DFT results

YPtAg2 (I4/mmm, tetragonal), (100) slab, film 6.0 angstroms in thickness by HSE06 -> work function 3.9 eV
Sc3Rh2PdGa3 (P-62m), (10-10) surface, 18.6 Å film by optB88-vdW -> work function 4.0 eV
TaNbWSi6 (Fmm2, orthorhombic), (100) slab, film 6.9 angstroms in thickness by PBEsol -> work function 4.2 eV
Cr5Fe3 (Cmmm, orthorhombic), (010) slab, film 9.9 angstroms in thickness by r2SCAN (remark: doubtful) -> work function 4.9 eV
HfPd2Cu (Pmmn, orthorhombic), (100) slab, film 6.8 angstroms in thickness by HSE06 (remark: doubtful) -> work function 4.2 eV
Zr3Ti2N5 (Immm, orthorhombic), (010) slab, film 4.4 angstroms in thickness by HSE06 -> work function 2.5 eV
PtCu6 (R-3m, rhombohedral), (10-11) slab, film 10.4 angstroms in thickness by optB88-vdW -> work function 4.8 eV
UMoC2 (Pnma, orthorhombic), (001) slab, film 16.5 angstroms in thickness by HSE06 -> work function 5.0 eV
YCoAl2, (001)-oriented slab, ca. 14 Å thick, outermost aluminum exchanged for silicon by HISS -> work function 4.4 eV
MgScAu2, (110)-oriented slab, around 9 Å in thickness by PBEsol -> work function 3.8 eV
Ag2Cu (P4/nmm, tetragonal), (101) slab, film 8.2 angstroms in thickness by HISS -> work function 4.2 eV
Ca4Ag2Ga (R-3m, rhombohedral), (0001) slab, film 8.3 angstroms in thickness by optPBE-vdW -> work function 2.9 eV